Crystal & Space group & Functional & Remark & Conduction-band effective mass [m_e] \\
\hline
Cd$_2$HgS$_2$Te & Imm2, No. 44 & r2SCAN & - & 0.06 \\
CdClI$_3$Rb$_2$ & Immm, No. 71 & r²SCAN+D3(BJ) & - & 0.45 \\
NaLuBi2O6 & R3 & r2SCAN & - & 0.52 \\
Na2CaSnBr6 & R3 & PBEsol & doubtful & 1.19 \\
Zn3AsClI2 & Pm & r2SCAN & - & 0.21 \\
BaBr$_2$O$_4$ & Ccce, No. 68 & rMGGAC & - & 0.81 \\
InN$_4$Sc$_2$Y & P4mm, No. 99 & MGGAC & - & 0.33 \\
As$_3$B$_6$PSb$_2$ & P3m1, No. 156 & PBEsol & - & 0.35 \\